DFT results

We ran r²SCAN on V3Cr2B6 (space group Cmmm) and found that its density is 5.82 g/cm³, its energy above competing phases is 16 meV/atom, its cohesive energy is 5.98 eV/atom and its states at Fermi level is 0.50 per eV per atom. We ran r²SCAN on Al2Se2S (space group Cc) and found that its density is 3.32 g/cm³, its energy above competing phases is 5 meV/atom and its cohesive energy is 4.12 eV/atom. We ran r2SCAN+rVV10 on Ge2Na2S5 (space group Cmcm) and found that its density is 2.73 g/cm³, its energy above competing phases is 10 meV/atom and its cohesive energy is 3.67 eV/atom. When Ge2Na2S5 (orthorhombic) is measured, the density is 2.69 g/cm³. When zirconium aluminum sulfide (Zr4Al2S) (space group Amm2) is calculated with r2SCAN+rVV10, the density is 5.32 g/cm³, the energy above competing phases is 147 meV/atom, the cohesive energy is 5.67 eV/atom and the states at Fermi level is 0.50 per eV per atom. We ran rev-vdW-DF2 on titanium silicon carbide MAX phase and found that its density is 4.54 g/cm³, its energy above competing phases is -25 meV/atom and its states at Fermi level is 0.37 per eV per atom. In experiments on it, the density is 4.51 g/cm³ (theoretical (fully dense)). We ran r²SCAN on the Ta-Zn-Al compound TaZn2Al (space group P4/mmm) and found that its density is 9.43 g/cm³, its energy above competing phases is 43 meV/atom, its cohesive energy is 3.83 eV/atom and its states at Fermi level is 0.20 per eV per atom. When the Rb-Au-Sn compound RbAu3Sn4 (space group P4/mmm) is calculated with r²SCAN, the density is 9.16 g/cm³, the cohesive energy is 3.19 eV/atom and the states at Fermi level is 0.43 per eV per atom. When Ag3Al (space group R3) is calculated with r²SCAN, the density is 8.68 g/cm³, the energy above competing phases is -4 meV/atom, the cohesive energy is 3.11 eV/atom and the states at Fermi level is 0.16 per eV per atom. Experiment gives Ag3Al (Mn type (cP20), P4332) a density of 8.7 g/cm³. When CaLaMnO6Sb (space group Pc) is calculated with r2SCAN+U, the density is 5.83 g/cm³ and the energy above competing phases is -7 meV/atom. We ran r²SCAN on erbium manganese boride (ErMn2B6) (space group Immm) and found that its density is 7.01 g/cm³, its energy above competing phases is -1 meV/atom and its states at Fermi level is 0.19 per eV per atom. We ran r²SCAN on lithium beryllium phosphide (LiBeP) (space group P4/nmm) and found that its density is 1.99 g/cm³, its energy above competing phases is -127 meV/atom and its cohesive energy is 3.59 eV/atom. As measured, it has a density of 1.98 g/cm³ (anti-PbFCl type). We ran r2SCAN+rVV10 on strontium copper arsenide (SrCu4As2) (space group R-3m) and found that its density is 7.04 g/cm³, its energy above competing phases is 30 meV/atom, its cohesive energy is 3.93 eV/atom and its states at Fermi level is 0.22 per eV per atom. We ran r²SCAN on ordered V5Ge1.5Si1.5 (space group Fmm2) and found that its density is 6.31 g/cm³, its energy above competing phases is 37 meV/atom, its cohesive energy is 5.02 eV/atom and its states at Fermi level is 0.39 per eV per atom. We ran r²SCAN on GdSbTe3 (space group R3m) and found that its density is 6.30 g/cm³, its energy above competing phases is 35 meV/atom and its cohesive energy is 3.53 eV/atom. We ran r²SCAN on barium tellurate (space group Pbcn) and found that its density is 5.30 g/cm³, its energy above competing phases is -44 meV/atom and its cohesive energy is 4.56 eV/atom. When manganese hafnium chloride (MnHfCl6) (space group P-31c) is calculated with r2SCAN+U+rVV10, the density is 3.64 g/cm³ and the energy above competing phases is -16 meV/atom. When B2 ScAg (space group Pm-3m) is calculated with r²SCAN, the density is 6.37 g/cm³, the energy above competing phases is -23 meV/atom, the cohesive energy is 3.71 eV/atom and the states at Fermi level is 0.68 per eV per atom. We ran r2SCAN+U on sodium gadolinium titanium oxide (NaGdTi2O6) (space group Pmc21) and found that its density is 5.51 g/cm³ and its energy above competing phases is -30 meV/atom. When GeSbTe3 (space group R-3) is calculated with vdW-DF-cx, the density is 6.08 g/cm³, the energy above competing phases is 29 meV/atom and the states at Fermi level is 0.01 per eV per atom. When orthorhombic perovskite CaO3V is calculated with r2SCAN+U, the density is 4.29 g/cm³ and the energy above competing phases is -3 meV/atom. As measured, it has a density of 4.291 g/cm³ (perovskite type, X-ray cell volume). When potassium sodium aluminum arsenide (K2NaAlAs2) (space group Ibam) is calculated with r²SCAN, the density is 2.84 g/cm³, the energy above competing phases is -62 meV/atom and the cohesive energy is 2.75 eV/atom. In experiments on K2NaAlAs2 (Ibam), the density is 2.85 g/cm³ (orthorhombic, X-ray density). We ran r²SCAN on the Ta-Nb-Mo compound Ta2Nb5Mo4 (space group C2/m) and found that its density is 10.74 g/cm³, its energy above competing phases is 0 meV/atom, its cohesive energy is 6.55 eV/atom and its states at Fermi level is 0.79 per eV per atom. We ran r²SCAN on half-Heusler LiZnAs (space group F-43m) and found that its density is 4.75 g/cm³, its energy above competing phases is -123 meV/atom and its cohesive energy is 2.60 eV/atom. In experiments on LiZnAs (F-43m), the density is 4.58 g/cm³ (zincblende). We ran r²SCAN on ordered SiTe0.5S0.5 (space group Pmc21) and found that its density is 3.96 g/cm³, its cohesive energy is 3.57 eV/atom and its states at Fermi level is 0.018 per eV per atom. When the Mn-Fe-Ga compound Mn2FeGa3 (space group Cmce) is calculated with r²SCAN, the density is 7.58 g/cm³, the energy above competing phases is 6 meV/atom, the cohesive energy is 3.47 eV/atom and the states at Fermi level is 0.28 per eV per atom. We ran r²SCAN on CaC2-type barium peroxide and found that its density is 5.64 g/cm³, its energy above competing phases is -191 meV/atom and its cohesive energy is 4.64 eV/atom. In the lab, it shows a density of 5.43 g/cm³ (tetragonal). When Hf2Ni2Rh4B (space group I4/mmm) is calculated with r²SCAN, the density is 12.30 g/cm³, the energy above competing phases is -30 meV/atom, the cohesive energy is 6.37 eV/atom and the states at Fermi level is 0.54 per eV per atom. We ran r2SCAN+rVV10 on ordered Cd0.8Zn0.2Te (space group R3m) and found that its density is 5.75 g/cm³, its energy above competing phases is 13 meV/atom and its cohesive energy is 2.44 eV/atom. When Ga4SbAs3 (space group P-43m) is calculated with r2SCAN+rVV10, the density is 5.42 g/cm³, the energy above competing phases is 29 meV/atom and the cohesive energy is 3.37 eV/atom. We ran optB86b-vdW on H2Sr2Te (space group I4/mmm) and found that its density is 4.58 g/cm³ and its energy above competing phases is -5 meV/atom. When iron cobalt phosphide (FeCoP) (space group Pnma) is calculated with r²SCAN, the density is 7.51 g/cm³, the energy above competing phases is -30 meV/atom and the cohesive energy is 4.68 eV/atom. When strontium nickel silicide (Sr2Ni3Si2) (space group Pmma) is calculated with r²SCAN, the density is 5.09 g/cm³, the energy above competing phases is 63 meV/atom, the cohesive energy is 4.30 eV/atom and the states at Fermi level is 0.62 per eV per atom.